CoFe2TcO6 (space group R3) / r2SCAN+U / formation energy from the elements: -1.63 eV/atom
Hg₂S (space group P3₁21) / HSE06+D3 / formation energy from the elements: -0.12 eV/atom
TiNb (space group Cmmm) / DFT (r2SCAN) / formation energy from the elements: 0.05 eV/atom
HfZr₂Rh₃Bi₃ (space group Imm2) / r2SCAN+D4 / formation energy from the elements: -0.80 eV/atom
Cs(BF₄)F₂ (space group I4̄m2) / DFT (r2SCAN) / formation energy from the elements: -2.28 eV/atom
barium gallate (space group Ama2) / r2SCAN+U / formation energy from the elements: -2.53 eV/atom
Ta3Mo3N4 (space group P4mm) / DFT (r2SCAN) / formation energy from the elements: -0.86 eV/atom
hydrated lime-II / r2SCAN+rVV10 / formation energy from the elements: -2.04 eV/atom; vs experiment: Ca(OH)2 (portlandite, P-3m1): formation enthalpy = -986.09 kJ/mol (298 K)
FrPbI₃ (space group Cmcm) / r2SCAN+rVV10 / formation energy from the elements: -1.16 eV/atom
Na₂CdSe₂ (space group I4̄2d) / r2SCAN+rVV10 / formation energy from the elements: -1.04 eV/atom
Ca3BN3 (space group P4/mmm) / DFT-PBE / formation energy from the elements: -1.07 eV/atom
NaSi₂BO₆ (space group C2) / DFT (r2SCAN) / formation energy from the elements: -2.66 eV/atom
CuAl₂AsN₄ (space group I4̄) / r2SCANh / formation energy from the elements: -0.64 eV/atom
Co6H (space group C2/m) / DFT (r2SCAN) / formation energy from the elements: 0.06 eV/atom
CsNdZnTe₃ (space group Cmcm) / DFT-PBE / formation energy from the elements: -1.11 eV/atom
BaLaFeO₄ (space group I4mm) / r2SCAN+U / formation energy from the elements: -2.85 eV/atom